Simulation summary

Compound; Space group; Case; Functional; mh* (harmonic average over directions) [m_0]
Ag2ScAlO4; P2/c; 2 + 2 superlattice; r²SCAN; 1.624
YBiIn₂O₆; P3̄m1, #164; 1/1 superlattice; mBJ; 2.173